DFT results

At the HSE06 on r²SCAN geometries level, an In atom (bonded to 5 O; 3.81 Å from the defect) at an O vacancy with one H 2.6 Å away (charge -1; as H on metal; the missing O was bonded to 1 In, 1 Ga and 1 Zn; the metals nearest to the vacant site are In at 1.5 Å, Ga at 1.6 Å, Ga at 2.6 Å, Ga at 3.5 Å and Ga at 3.6 Å) in amorphous InGaZnO4 (a-InGaZnO4) (remark: such values missed their lab check, which had only other elements; a learned potential made the glass; the structure isn't a minimum in HSE06; metals trap two of the electrons, and in HSE06 such forms are almost never as stable as charge +1) shows a quadrupole coupling C_Q of ¹¹⁵In of 288 MHz. According to HSE06 hybrid DFT, substitutional carbon paired with substitutional indium (CSi–InSi) in diamond cubic Si (net spin 1 μB at charge 0 and 0 μB at charge -1) (remark: depends on the cell's size; such values missed their lab check) has an effective phonon energy (charge 0, along the 0/-1 configuration coordinate) of 20 meV, a relaxation energy (charge -1, from the geometry of charge 0) of 0.07 eV, a Huang Rhys factor (charge -1, from the geometry of charge 0) of 2.6, an effective phonon energy (charge -1, along the 0/-1 configuration coordinate) of 28 meV and an emission width at 0 K (electron capture at charge 0) of 0.12 eV. According to rev-vdW-DF2, the reaction (EtCp)* → cyclo[C(CH2CH2)CHCHCHCH]* + H* on Ir(100) (remark: this method missed its lab check) has an activation barrier from the adsorbed reactant of 0.44 eV. According to transition-state theory on RPBE with r²SCAN+rVV10's prefactor, one Cu adatom at the A step of Au(111), the step with a square microfacet (remark: the same calculation in r2SCAN+rVV10 missed its lab check on barriers; the prefactor is assumed, and may be tenfold off; only a scale, as the barrier is under 3 kT) has a rate per path of descending the step by exchange (250 °C) of 1.3e+11 s⁻¹ and a rate per path of descending the step by exchange (400 °C) of 2.5e+11 s⁻¹. At the r2SCAN meta-GGA level, carbon substituting for oxygen (CO) in m-ZrO2 (on the O site with 4 Zr neighbours at a mean 2.21 Å, net spin 1 μB at charge -1 and 0 μB at charge -2) (remark: one charge is never the lowest (negative U)) shows a mass-weighted displacement ΔQ between the charge states (-1/-2) of 1.84 amu^½ Å and a largest displacement of an atom between the charge states (-1/-2) of 0.10 Å. At the DD-PBE0 on HSE06 geometries level, rhodium substituting for hafnium (RhHf) in HfZrO4 (#7) (polar orthorhombic phase, Hf and Zr in alternate (001) planes, charge +1, spin 1, about C1 symmetry, nucleus: Zr with 7 O at 2.03 to 2.33 Å, 3.4 Å from the atom with the most spin) shows a net spin on the atom (in its Voronoi cell) of 0.002 electrons. According to PBEsol on r²SCAN geometries, one impact of a neutral 50 eV Ar atom on β-Si3N4(0001) with 6.0 Si-H per nm² alongside 6.0 NH per nm² (incident along the normal, on a line that passes 0.10 Å from H 0.6 Å above the top and 0.53 Å from N 0.2 Å below the top, slab at 0 K, at the moment of the greatest force on the projectile) (remark: not checked against measurements; one trajectory, not a mean) has a potential energy (relative to the slab at rest and the projectile far away) of 10.62 eV. At the DFT (PBEsol) level, the band of the symmetric Mo-F stretch of F bonded to Mo (one mode per cell) at the reacting site after the step O-H* + MoF6 → O-MoF5* + HF on hydroxylated monoclinic HfO2(-111), with 2.3 terminal OH and 2.3 bridging OH per nm² (1.3 nm² cell) (remark: not checked against measurements; other bonds also changed, which the equation doesn't show; the product may have lower forms; rough, from few k-points) shows an infrared intensity (per cell, summed over both in-plane directions) of 61 km/mol. At the rev-vdW-DF2 level, a SiH4 surface species on the silicon termination of C54-TiSi2(111) with CH3 preadsorbed at an areal density of 10.3 nm⁻² (1.36 nm² cell) (remark: this method missed its lab check on clean surfaces; the surface itself rearranges; the layer has a lower arrangement that the search missed; may include a further rebuilding of the surface) shows an adsorption energy (negative if bound) of -0.23 eV. According to ωB97M-V/SMD//B3LYP-D4, the second transition state in the aqueous cleavage of the In-O bond of In(OH)2(H2O)-OZn(OH)(H2O)2 (a cluster model of an oxide of In, Ga, Zn or Sn, such as IGZO or ITO) by HF (3 further explicit waters, etchant at 1 mol/L, a path on which the metal first binds the new group; at this point: In-O breaks) has a In-O Wiberg bond order (bond to the leaving group) of 0.09, an intrinsic atomic orbital charge on the central In of 1.57 e and an intrinsic atomic orbital charge on the leaving O of -1.05 e. At the DD-r²SCAN + one-dimensional multiphonon theory with HSE06 coupling level, C on Si's site next to Ge on Si's site in alpha-quartz SiO2 (P3221) (net spin 1 μB at charge +1 and 0 μB at charge 0) (remark: one vibration describes it poorly; the carrier changes its orbital on the way; from an extrapolated curve; near or past the s-wave limit, so it only shows fast capture; such values missed their lab check badly, and real capture can be far faster) shows a direct multiphonon capture cross-section at 300 K (hole capture at charge 0) of 1.5e-14 cm². At the rev-vdW-DF2 level, the adsorbed In atom on suspended single-layer penta-PdSe2 (remark: not checked against measurements) shows a binding energy of the free neutral atom to the sheet (positive if bound) of 1.92 eV. At the HSE06 hybrid DFT level, polar orthorhombic (Pca21) Hf0.75Zr0.25O2 with Ti on 6.25% of the cation sites (stress-free, one quasi-random Hf23Zr7Ti2O64 cell, single domain, axis 1 the long one and 3 along the polarization as counted from fluorite) (remark: not checked against measurements) shows a piezoelectric constant d33 of -2.4 pm/V, a piezoelectric constant d31 of -9.4 pm/V, a piezoelectric constant d32 of -2.0 pm/V, a piezoelectric constant d15 of -7.9 pm/V, a piezoelectric constant d24 of 4.9 pm/V and a piezoelectric constant d33,f of a clamped film (along c) of -4.56 pm/V. At the r2SCAN meta-GGA level, a vacancy on the titanium sublattice (VTi) in anatase (TiO2) (net spin 1 μB at charge -3 and 0 μB at charge -4) (remark: one charge is never the lowest (negative U); such energies were too low in their lab check) shows a vertical emission energy if radiative (electron capture at charge -3) of 0.81 eV. According to optB86b-vdW on r²SCAN geometries, bismuth substituting for titanium (BiTi) in TiN (#225) (remark: not checked against measurements) has a solution energy (against bulk Bi and bulk Ti) of 9.52 eV. According to RPBE on r²SCAN geometries, chromium impurity atoms dissolved in TaN (#189) (rich limits set by the pure elements or spontaneous vacancies, ignoring other compounds) (remark: the same calculation in r2SCAN missed its lab check; may not be converged with the cell's size; this route is in doubt) has an equilibrium activation energy of diffusion by Ta vacancies, from its most stable site (Ta-rich) of 6.14 eV and an equilibrium activation energy of diffusion by Ta vacancies, from its most stable site (N-rich) of 4.17 eV. According to PBEsol on r²SCAN geometries, manganese impurity atoms dissolved in W (#223) (remark: the same calculation in r2SCAN missed its lab check on differences between solutes) has an equilibrium activation energy of diffusion by vacancies, from its most stable site of 6.51 eV. According to harmonic transition-state theory on optB88-vdW//rev-vdW-DF2, CH3CH2I(ads) → CH2CH2I(ads) + H(ads) on Rh(111) at a CO precoverage of 9.9 nm⁻² (1.01 nm² cell) (remark: the same calculation in rev-vdW-DF2 missed its lab check on clean surfaces' barriers) has a log10 of the forward rate constant in s⁻¹ (200 °C) of -2.4, a log10 of the forward rate constant in s⁻¹ (300 °C) of 0.1, a log10 of the forward rate constant in s⁻¹ (400 °C) of 1.8, a log10 of the backward rate constant in s⁻¹ (300 °C, per site at unit coverages) of 8.8 and a log10 of the reaction probability per collision from the gas (300 °C, if the layer doesn't block it) of -9.1. At the r²SCAN ΔSCF level, In on Zn's site in zinc-blende ZnSe (F-43m) (charge +1, atom: Se with 3 Zn at 2.49 Å and 1 In at 2.59 Å, 2.6 Å from the defect) (remark: such values missed their lab check, which had only other elements) shows a core-level Se 3d binding-energy shift (relative to the perfect crystal) of 0.61 eV, an initial-state part of the Se 3d shift (relative to the perfect crystal) of 0.69 eV and a final-state (screening) part of the Se 3d shift (relative to the perfect crystal) of -0.08 eV. According to r²SCAN with half a core hole, an O atom (neighbours Ga at 1.82 Å (which has 4 O), In at 2.04 Å (6 O), In at 2.13 Å (5 O)) in amorphous 2:3:1 indium-gallium-zinc oxide (defect-free, quenched sample 4, 1 eV broadening, energy scale calibrated to ZnO's measured peak) (remark: not checked against measurements; a learned potential made the glass) has a peak cross-section of the O K-edge absorption (1st of 2 peaks) of 1.23 Mb and a peak cross-section of the O K-edge absorption (2nd of 2 peaks) of 0.55 Mb. According to r2SCAN meta-GGA, an O atom (bonded to 2 In and 2 Zn; 2.72 Å from the defect) at an O vacancy (charge 0; the missing O was bonded to 2 In and 1 Ga; nearest metals Ga at 1.5 Å, In at 1.7 Å, In at 2.2 Å, Ga at 3.3 Å and Ga at 3.5 Å) in amorphous 1:1:2 indium-gallium-zinc oxide (remark: not checked against measurements; a learned potential made the glass; with the core hole its sign may differ) has an initial-state O 1s binding-energy shift (relative to its element's mean in the defect-free film) of -0.06 eV and an initial-state O 1s binding-energy shift (relative to the same atom without the defect) of 0.12 eV. According to rev-vdW-DF2, the reaction NiCp(NO)* → Ni(cyclo[CCHCHCHCH])(NO)* + H* on Al-terminated NiAl(100) (remark: this method missed its lab check; it probably has a faster way to split) has an energy of the transition state relative to the gas-phase reactant of -2.60 eV. At the DFT (PBEsol) level, a single Ni adatom on Cu(110) under 3% of biaxial compression (remark: not checked against measurements) shows a hopping diffusion barrier in the second easiest direction of 1.776 eV and a barrier for exchange with a surface atom of 0.217 eV. At the r²SCAN-D4/SMD//B3LYP-D4 level, the aqueous reaction NH2OH + H16OSi10 (SMILES O[Si]12[SiH2][SiH]3[SiH2][SiH]([SiH2][SiH]([SiH2]3)[SiH2]1)[SiH2]2) → H19NO2Si10 (SMILES NO[Si]1(O)[SiH2][SiH]2[SiH2][SiH]([SiH3])[SiH2][SiH]([SiH2]2)[SiH2]1) (undissociated molecules at 1 mol/L in pure water, no explicit solvent) (remark: checked against only a few measurements) shows a Gibbs energy of reaction at 25 °C of -40.8 kJ/mol. According to HSE06 hybrid DFT, interstitial titanium (Ti_i) in rhombohedral Bi2Te3 (#166) (remark: a lower state may be missing; spin-orbit coupling matters here, and is left out; less sure for a partly filled d or f shell; a charge may not be stable; this method missed its lab check) has a transition level above valence band (+3/+2) of 0.30 eV and a transition level below conduction band (+3/+2) of 0.57 eV. According to r2SCAN meta-GGA, a regular Si-O bond in the interfacial region of orthorhombic HfO2(100) on amorphous SiO2 (0.6 Å into the amorphous SiO2 from interface 1, total charge 0, reaction: among the atoms of Si-O + H2O, a step that breaks Hf-O, Hf-O and O-H and forms Hf-O and O-H) (remark: one path at one site in one model; a more direct path may be much lower; not checked against measurements) has a forward barrier of 1.87 eV and a reverse barrier of 0.36 eV. At the ωB97X-D3(BJ) level, the TS for the homogeneous vapor-phase exchange of ligands that converts GeH4 and Al(CH3)2Cl into GeH3Cl and AlH(CH3)2 (singlet path) shows a Ge-H distance (breaking bond) of 1.87 Å, a Ge-H Mayer bond order (breaking bond) of 0.38, a Al-Cl distance (breaking bond) of 2.30 Å, a Al-Cl Mayer bond order (breaking bond) of 0.61, a Ge-Cl distance (forming bond) of 2.42 Å and a Ge-Cl Mayer bond order (forming bond) of 0.54. According to LAK on r²SCAN geometries, GaAs (F-43m) with Hg replacing 1.56% of the Ga atoms (3.4×10²⁰ cm⁻³) (periodic array of neutral dopants, at the undoped r2SCAN lattice, no spin-orbit coupling) (remark: not checked against measurements) has a shift on doping of the lowest level into which the valence band edge splits of -0.322 eV, a spectral weight of the lowest level into which the valence band edge splits of 17 %, a shift on doping of the second-lowest level into which the valence band edge splits of 0.123 eV and a spectral weight of the second-lowest level into which the valence band edge splits of 81 %. According to HSE06 (partly with r²SCAN force constants) + T-matrix, Mg on C's site in C (Fd-3m) (charge +1, 3 unpaired electrons) (remark: not checked against measurements; leaves out scattering by the defect's spin or reorientation; from a small supercell, whose images affect the defect strongly) has a lowest resonant phonon-scattering frequency (sharp or broad, from the scattering phase shifts) of 5.9 THz. According to PW6B95-D3(BJ)//ωB97X-D3(BJ), the pre-reaction complex of the gas-phase ligand exchange TaH(CH3)3Cl + AlH3 → TaH2(CH3)3 + AlH2Cl (singlet) (remark: not checked against measurements) has an enthalpy at 298 K relative to the separated reactants of -137.3 kJ/mol. According to ωB97M-V//ωB97X-D3(BJ), gaseous VH(OEt)3 (name: triethoxohydridovanadium) (remark: not checked against measurements) has a vertical ionization energy of 7.71 eV, an adiabatic ionization energy (the cation is rearranged) of 6.09 eV, a vertical electron affinity of 0.59 eV, an adiabatic electron affinity of 1.63 eV and an anion vertical detachment energy of 2.43 eV. According to HSE06 ΔSCF on r²SCAN geometries, carbon substituting for oxygen paired with titanium substituting for indium (CO–TiIn) in bixbyite In2O3 (charge +1, on the In site with 6 O at 2.13 to 2.23 Å, atom: Ti with 1 C at 1.94 Å and 5 O at 2.00 to 2.10 Å, part of the defect) (remark: such values missed their lab check, which had only other elements; less sure, as charge may have moved towards the hole) has a core-level Ti 2p binding-energy shift (relative to Ti on In's site at charge +1) of -1.99 eV.